Simulation summary

At the r2SCAN level, Pd diffusion along the Σ7 (21-30)[0001] symmetric tilt grain boundary in hcp Ru (remark: this method missed its lab check; may depend on the cell's width) shows an activation energy for migration of the Pd interstitial or interstitialcy along [4-510] of 3.62 eV.
According to HSE06 on r2SCAN geometries, an additional Mn atom in porous low-k organosilicate (SiCOH) containing two CH3 groups for every three Si (mean over the most stable site of each cell) (remark: not checked against measurements; the glass is a bond-switching model) has a (2+/+) charge transition level above the VBM of 3.30 eV and a (+/0) charge transition level above the VBM of 3.83 eV.
According to PBEsol on HSE06 geometries, the v_N-Ge_Al associate in 2H-aluminum nitride (charge -3, spin 1/2, about Cs symmetry, nucleus: Al with 4 N at 1.81 to 1.94 Å, 3.27 Å from the atom with the most spin, mean of 2 alike) has a ²⁷Al quadrupolar coupling constant of -9.59 MHz and an atomic spin population (Voronoi partitioning) of 0.000 electrons.
According to rev-vdW-DF2, H2O on aluminum-terminated D0₂₃-structured ZrAl3(110) has a change in zero-point vibrational energy (ZPVE) upon adsorption of 0.07 eV, a net Bader charge of the adsorbate of -0.11 e, a work function change upon adsorption at one adsorbate per 1.47 nm² of -0.34 eV and a highest unscaled harmonic adsorbate frequency ω_max of 3579 cm-1.
According to transition-state theory on r2SCAN+rVV10, the reaction S-S + H2O → S-OH + H-S of one molecule with one S-S bond in amorphous GeS2 (at one 2.06 Å bond picked as typical, with the attacked S bonded to 1 S and 1 Ge, and the leaving S to 1 S and 1 Ge at an angle of 102° to the bond) (remark: not checked against measurements; a learned potential made the glass; the highest of 2 saddles; no tunnelling or back reaction) has a log₁₀ A (pre-exponential factor A in s⁻¹, with zero-point correction, 25 °C) of 13.7, a common logarithm of the rate constant in s⁻¹ at T = 400 °C, given a molecule neighboring the bond of -9.3, a log10 of the number of reactions per bond per second at 400 °C when equilibrated with the gas at 1 bar of -14.1, a log₁₀ A (pre-exponential factor A in s⁻¹, with zero-point correction, 400 °C) of 12.8, a common logarithm of the rate constant in s⁻¹ at T = 900 °C, given a molecule neighboring the bond of -0.2 and a log10 of the number of reactions per bond per second at 900 °C when equilibrated with the gas at 1 bar of -5.7.
At the HSE06 ΔSCF on r2SCAN+rVV10 geometries level, a C atom (bonded to 3 H and O) of intact adsorbed SiMe3(OMe) on bare (-111) surface of monoclinic HfO2 (adsorption density 0.76 nm⁻²) (remark: not checked against measurements) shows a core-level C 1s binding-energy shift relative to C bonded to 3 H and O in gaseous SiMe3(OMe) of -0.09 eV.
According to ωB97M-V/SMD//B3LYP-D4, aqueous-phase Ge–O bond scission by F⁻ in the Ge(OH)F2-OSiH3 model cluster for the oxide of SiGe (explicit solvation by 3 further H2O, 1 mol dm⁻³ etchant, associative mechanism as an alternative to the lowest route found) (remark: this method missed its lab check) has a Gibbs free energy barrier at 25 °C (largest rise from the reactants or any preceding minimum) of 31.8 kJ/mol.
According to transition-state theory on RPBE with r2SCAN+rVV10's prefactor, a single phosphorus adatom on a bare ZrN(100) surface (remark: the same calculation in r2SCAN+rVV10 missed its lab check on barriers; the program warned about an electronic state) has a single-path hopping rate in the most favorable direction at 25 °C of 7.3e-08 s⁻¹, a single-path hopping rate in the most favorable direction at 100 °C of 0.00077 s⁻¹, a single-path hopping rate in the most favorable direction at 250 °C of 30 s⁻¹ and a single-path hopping rate in the most favorable direction at 400 °C of 11000 s⁻¹.
At the TASK level, oxygen vacancy with incorporated nitrogen near the interface between amorphous HfO2 and the amorphous Al2O3 beneath it (d_int = 0.1 Å (in a-Al2O3, from interface #1)) (remark: one site in one model; a metastable level in HSE06; includes a wider rearrangement of the stack; the same calculation in HSE06 missed its lab check) shows an E(0/-1) − E_V, with E_V of amorphous HfO2 of 1.12 eV.
According to rev-vdW-DF2 with spin-orbit coupling, a bilayer of GaSe-type Ga2SSe (S-Ga-Ga-Se from the bottom) on GaSe in AbbA CaaC stacking (sites lettered from the bottom, anions in capitals, strained to a common lattice) (remark: not checked against measurements) has an energy of the top of the valence band measured from the vacuum level on the upper side, at 0.14 of the distance from Γ to K of -5.555 eV, a wavefunction weight on layer 1 from the bottom at the valence band edge E_v of 65 %, a wavefunction weight on layer 2 from the bottom at the valence band edge E_v of 35 %, a conduction band minimum at Γ relative to the top vacuum level of -4.193 eV, a wavefunction weight on layer 1 from the bottom at the conduction band edge E_c of 14 % and a wavefunction weight on layer 2 from the bottom at the conduction band edge E_c of 86 %.
According to r2SCAN+rVV10, a top Al atom (originally bonded to 3 O) carrying 3 OiPr (the surface has 3 H on its O atoms) on bare (0001) face of alpha-phase Al2O3 (cell area 1.37 nm²) has a q_Bader(Al) of 2.60 e, a summed ligand Bader charge of -2.59 e, an outward displacement of the Al atom of 1.12 angstrom, a length of the shortest bond between Al and a surface atom of 1.93 angstrom and a residual coordination number of the Al atom to the surface of 3.
At the r2SCAN on r2SCAN+rVV10 geometries level, hexagonal MoSe2 (2H, P63/mmc) with 6.25% S occupancy of the Se site (2.0×10²¹ S atoms/cm³) (layered crystal in bulk form, neutral dopant superlattice, r2SCAN+rVV10 cell parameters of the undoped host, SOC excluded) (remark: the same calculation in HSE06 missed its lab check) shows a calculated dopant-induced band-gap change ΔE_g between host-derived band edges of -0.001 eV.
At the DLPNO-CCSD(T)/CBS//B3LYP-D4 plus ωB97M-V/SMD solvation level, the aqueous oxidation of the Si-H bond of Si(SiH3)3-H (a cluster model of silicon) by H2O2 (1 further explicit water, etchant at 1 mol/L, multistep oxidation) (remark: this method missed its lab check; the change with temperature is unreliable) shows a decadic logarithm of the Eyring–Polanyi rate per bond in s⁻¹ at 80 °C with etchant at 1 mol dm⁻³ of -13.0.
According to HSE06 on r2SCAN geometries (VASP), Si-site O at the (111) ESF in Si (silicon) [Fd-3m, cubic] (charge q = 0, vs. the same site in the bulk crystal) (remark: not checked against measurements) has an E_seg (cubic stacking, 1.2 Å from the fault midplane) of 0.005 eV, a site energy at 2.0 Å from the fault center (hexagonal stacking) of 0.036 eV and an E_seg (cubic stacking, 5.1 Å from the fault midplane) of -0.024 eV.
At the optB88-vdW//rev-vdW-DF2 level, the elementary step NiI2* + * → NiI* + I* on Ni2Al3(10-11) with Al termination (remark: this method puts whole depositions too far uphill) shows a reaction energy E_rxn, non-interacting separate adsorbates of -0.06 eV.
At the DD-RSH-CAM level, C on W's site in 2H-WS2 [P63/mmc] (remark: a further charge may be stable) shows a q_max (stable charge states) of 0.00 e.
At the ωB97M-V/C-PCM//B3LYP-D4 level, the reaction SiF3(N(CH3)(SiH3)) + HF → SiH3(NHCH3) + SiF4 in aqueous solution (1 mol dm⁻³ in pure water, undissociated forms, no explicit solvent) (remark: checked against only a few measurements) shows a Gibbs free energy change for the reaction at 25 °C of -47.5 kJ/mol.
According to r2SCAN ΔSCF, an O atom (neighbours Zn at 1.90 Å (which has 3 O), Zn at 1.97 Å (4 O), Zn at 2.02 Å (4 O), Zn at 2.05 Å (4 O); 2.74 Å from the defect) at an O vacancy (charge +2; the missing O was bonded to 1 Ga and 3 Zn; nearest metals Zn at 2.3 Å, Zn at 2.5 Å, Zn at 2.6 Å, Ga at 2.8 Å and Zn at 3.2 Å) in amorphous In-Ga-Zn oxide (In:Ga:Zn = 1:3:6) (remark: not checked against measurements; a learned potential made the glass; includes a lasting rearrangement of the glass; without the cell's charged background, about 0.2 eV higher per unit of positive charge) has an E_B(O 1s) − ⟨E_B(O 1s, defect-free film)⟩ of 0.58 eV.
According to r2SCAN+rVV10, a surface Si atom (bonded to 4 O, and to C of the adsorbate; 2.9 Å below the adsorbate-free surface's top heavy atom) beside intact adsorbed 1,3-dimethylimidazol-2-ylidene on F/a-SiO2 at 4.1 F atoms nm⁻² (adsorption density 0.69 nm⁻²) (remark: one small patch, and a learned potential made the glass; the surface is metastable, as it has a lower form) has a shortest Si-O bond distance of 1.68 angstrom, a maximum Si–O bond length of 1.72 angstrom and a silicon–carbon bond distance to the adsorbate of 2.01 angstrom.
At the r2SCAN level, an O atom (bonded to 3 In and 1 Ga; 3.35 Å from the defect) at an O vacancy with one H 3.7 Å away (charge -1; as H on metal; the missing O was bonded to 2 In and 1 Ga; the metals nearest to the vacant site are In at 2.0 Å, In at 2.0 Å, In at 3.4 Å, In at 3.4 Å and In at 3.5 Å) in indium gallium oxide (amorphous, 3 In per 1 Ga) (remark: such values missed their lab check; a learned potential made the glass; metals trap two of the electrons, and in HSE06 such forms are almost never as stable as charge +1) shows a nuclear quadrupole coupling constant C_Q of ¹⁷O of 1.82 MHz and an EFG asymmetry parameter η of 0.73.
According to r2SCAN, GeTe (germanium telluride) [R3m, rhombohedral] (polar rhombohedral structure, in hydrostatic tension) has a hydrostatic stress σ_h (tension positive) at 5% average linear strain of 1.66 GPa and a hydrostatic stress σ_h (tension positive) at 6% average linear strain of 1.48 GPa.
According to optB88-vdW//rev-vdW-DF2, Cp–SiCl3 bond breaking, cyclo[CH(SiCl3)CHCHCHCH]* → (Cp)* + SiCl3*, on Si/Ti-terminated C54 TiSi2 (131) (lattice parameters a < b < c) (remark: the same calculation in rev-vdW-DF2 missed its lab check) has an energy barrier for the surface reaction from the adsorbed initial state of 0.31 eV and an energy of the activated complex relative to the reactant in the gas phase of -1.59 eV.
According to DD-r2SCAN + one-dimensional multiphonon theory with HSE06 coupling, Li on Zn's site next to N on O's site in InGaZnO4 [P2/m] (with its cations ordered, on the O site with 2 Ga + 2 Zn neighbours at a mean 1.99 Å, net spin 1 μB at charge +3 and 2 μB at charge +2, in a metastable form at charge +2) (remark: one charge is never the lowest (negative U); from an extrapolated curve; near or past the s-wave limit, so it only shows fast capture; such values missed their lab check badly, and real capture can be far faster) has a direct multiphonon electron capture cross-section at 300 K, charge state +3 of 8.2e-12 cm².
According to r2SCAN, Fe substituting for B at the (111) coherent twin boundary in BAs (boron arsenide) [F-43m, cubic] (ortho-twin, in the 0 charge state) has a Bader charge of Fe at the site nearest the fault plane of 0.35 e, a distance between iron and its closest atom, for Fe on the site nearest the fault plane of 2.215 angstrom, a QTAIM charge of Fe at a site remote from the fault of 0.35 e, a nearest-neighbor distance of Fe far from the fault of 2.21 angstrom and a V_rel (far from the fault) of 10.0 Å3.
According to optB88-vdW//rev-vdW-DF2, the reaction chd* → cyclo[CH2CHCHCHCHCH]* + H* on Rh(111) precovered with 2.5 Me-amd per nm² (1.57 nm² cell, Me-amd: N,N'-dimethylacetamidinate, chd: 1,3-cyclohexadiene) (remark: the same calculation in rev-vdW-DF2 missed its lab check on clean surfaces' barriers) has an energy barrier for the surface reaction from the adsorbed initial state of 0.44 eV.
According to rev-vdW-DF2//r2SCAN+rVV10, the reaction Si-H* + InMe3 → Si-InMe2* + CH4 (ligand exchange on a hydrogen-ended surface) on H-terminated Si0.5Ge0.5(100)-(2×1) with one H per dimer atom (surface supercell of 1.22 nm²) (remark: not checked against measurements; one random arrangement of the alloy) has an adsorption energy before reaction (negative if bound) of -0.46 eV, a reaction energy ΔE, separated reactants → separated products of -1.23 eV, an E_rxn with the gaseous product still adsorbed, relative to the separated reactants of -1.35 eV and an E_des (product) of 0.13 eV.
At the PBEsol level, anatase TiO2 with 1 Er for Ti and 1 F for O in 16 formula units (lowest arrangement found, stress-free, space group Pm, the ideal anatase cell's axes a ≤ b) (remark: not checked against measurements) shows a cell parameter a of 3.776 angstrom, a length of lattice vector b of 3.796 angstrom, a lattice parameter c of 9.757 angstrom, a volume per f.u. of 34.96 Å3 and a maximum deviation of the cell angles from 90° of 0.1 °.
At the r2SCAN ΔSCF on r2SCAN+rVV10 geometries level, a Si atom (bonded to 2 H and 2 N, and to 2 Ni of the surface) of intact adsorbed SiH2(NEt2)2 on bare NiSi(010), in the setting Pnma, whose b is the shortest axis (coverage 0.44 per nm²) (remark: its lab check passed, but had no case like this; the thin slab distorts; the surface is metastable, as it has a lower form) shows a Si 2p3/2 core-level binding energy (CLBE, Fermi-level reference, aligned to one measured peak) of 101.07 eV, a Si 2p3/2 binding energy shift relative to the substrate peak of 1.50 eV, an initial-state component of the Si 2p3/2 binding energy shift with respect to the substrate line of 0.76 eV and a final-state term of ΔE_B(Si 2p3/2) relative to the substrate peak of 0.74 eV.
According to r2SCAN+rVV10 on rev-vdW-DF2 geometries, an ordered monolayer of the thiol C6H5F9S (R-SH → RS* + ½ H2, R = 1H,1H,2H,2H-perfluorohexyl) on clean Co(0001) single-crystal surface (molecules packed at 2.72 per nm², 1 to a cell) (remark: not checked against measurements) has an average reaction energy per adsorbate (uncoated surface and gas as reference, negative = favourable) of -2.11 eV and a surface work function prior to functionalisation of 5.10 eV.
According to r2SCAN+rVV10 + harmonic transition-state theory on rescaled r2SCAN geometries and vibrations, Cl interstitial migration in V2AlC (vanadium aluminum carbide) [P63/mmc, hexagonal] (along the fastest axis, parallel to the (001) plane, HCl and H2 partial pressures of 1 bar each, dilute-solution approximation, compound formation neglected) (remark: not checked against measurements; one saddle of the network is mostly a move of host atoms, with an assumed prefactor) has a common logarithm of the permeability coefficient in atoms per metre per second at 100 °C of -63.5, a common logarithm of the permeability coefficient in atoms per metre per second at 400 °C of -27.7 and a common logarithm of the permeability coefficient in atoms per metre per second at 800 °C of -11.0.
According to r2SCAN+rVV10//rev-vdW-DF2, the conversion of adsorbed CH3CH2OH to adsorbed CH3CH2O plus adsorbed hydrogen on Ir(111) covered beforehand by 1.9 hfac per nm² (1.61 nm² cell, hfac: hexafluoroacetylacetonate) (remark: not checked against measurements) has a reaction energy E_rxn, non-interacting separate adsorbates of 0.57 eV.
At the HSE06 on r2SCAN geometries level, an O atom (bonded to 1 In, 2 Ga and 1 Zn at 1.98 to 2.23 Å) in amorphous multicomponent oxide with In, Ga and Zn cations in a mole ratio of 1:3:2 (defect-free, melt-quenched sample 8) (remark: such values missed their lab check; a learned potential made the glass) shows a nuclear quadrupole coupling constant C_Q of ¹⁷O of 2.31 MHz.